40 µm thick 3C-AlGa3N4 layer doped at 2 × 10¹⁵ cm⁻³
functional: VASP (mBJ)
breakdown voltage (BV): 7330 V
peak electric field at breakdown: 2.62 MV/cm
log10 tunneling leakage at breakdown: -18 A/cm²
field giving 10⁴ impact ionizations per electron per centimeter: 3.87 MV/cm

Na-doped SnO (10^17 cm⁻³) grown at 400 °C with an anion share of 1
functional: our DFT code (r2SCAN)
remark: in holes, at the solubility limit
base-10 logarithm of the doping limit per cm³: 19.58

MgHo2Se4 spinel
functional: HSE06
remark: 4f levels left out
calculated direct band gap: 2.14 eV

Al4La (I4/mmm)
functional: r2SCAN
ΔE_f: -0.38 eV/atom
experimental value: Al4La (β'): formation enthalpy -176 kJ/mol

Al3LaGe (I4mm), (110) face
functional: PBE
work function φ: 3.73 eV

LuNaSe2 (R-3m)
functional: the study of doping limits (r2SCAN+rVV10, against HSE06's band edges)
n-type doping limit below the conduction band minimum: -0.54 eV
p-type Fermi level limit above E_v: 0.02 eV

WB3 (P-3m1), (01-11) face
functional: r2SCAN
surface energy per unit area: 3.34 J/m^2

HgZr2H2 (I4/mmm), (101) face
functional: r2SCAN+rVV10
work function φ: 4.05 eV

Pt3P2 (P6/mmm)
functional: r2SCAN
V/N: 20.0 Å^3/atom

SrIBr (Pnma)
functional: PBEsol ΔSCF
Stokes shift of the Ce³⁺ emission: 0.59 eV
depth of the Ce³⁺ 5d level below the conduction band minimum: 1.40 eV

Ru4SrKP4 (Cmmm)
functional: r2SCAN
calculated bandgap: 0.00 eV

SrCdSiS4 (Ama2)
functional: r2SCAN
net magnetic moment μ: 0.00 μB per atom

γ-CuBr
functional: r2SCAN
net magnetic moment μ: 0.00 μB per atom

ZnCs2I4 (P21/m)
functional: r2SCAN+rVV10
ΔE_f: -1.36 eV/atom

LaScGe (I4/mmm), (001) surface
functional: r2SCAN
surface energy per unit area: 0.63 J/m^2

CrOCl (Pmmn)
functional: r2SCAN+rVV10
remark: the magnetic order is undecided
maximum atomic magnetic moment μ_max: 2.44 μ_B
J_s: 0.74 T
min(E_non-FM) − E_FM: 0.0 meV per magnetic atom